DFT results

According to rev-vdW-DF2, SiH3(NEt2) adsorbed on bare W(110) (coverage 0.88 per nm², intact) has a shortest bond from adsorbate Si to surface W of 2.55 Å.